Computed values

## C$_{18}$H$_{16}$F$_{4}$N$_{2}$ (P$\bar{1}$)
r2SCAN+rVV10 results
energy spacing of the two uppermost valence bands: 0.00 eV

## RbSrNbSe4 (P21/m)
r2SCAN+rVV10 results
energy spacing of the two uppermost valence bands: 0.02 eV

## AlHgITe (P3m1)
r2SCAN+rVV10 results
energy spacing of the two uppermost valence bands: 0.00 eV

## C$_{8}$H$_{10}$Br$_{2}$CdN$_{6}$O$_{2}$ (P$\bar{1}$)
r2SCAN+rVV10 results
energy spacing of the two uppermost valence bands: 0.00 eV

## F$_{6}$HfNaTl (P$\bar{3}$1c)
r²SCAN results
energy spacing of the two uppermost valence bands: 0.36 eV

## Cs$_{4}$GeTe$_{6}$ (P2$_{1}$/c)
r2SCAN+rVV10 results
energy spacing of the two uppermost valence bands: 0.00 eV

## BaCsPaS$_{4}$ (I4mm)
r2SCAN+rVV10 results
energy spacing of the two uppermost valence bands: 0.21 eV

## BrCl$_{2}$RbSr (P4/mbm)
r2SCAN+rVV10 results
energy spacing of the two uppermost valence bands: 0.00 eV

## CaIO$_{2}$Sb (P2$_{1}$/m)
r²SCAN results
energy spacing of the two uppermost valence bands: 0.42 eV

## AlH3 (R-3c)
r²SCAN results
energy spacing of the two uppermost valence bands: 0.20 eV

## Cs3CeY3Se8 (R-3m)
r2SCAN+rVV10 results
energy spacing of the two uppermost valence bands: 0.00 eV

## K6Cd2O5 (Cm)
r²SCAN results
energy spacing of the two uppermost valence bands: 0.11 eV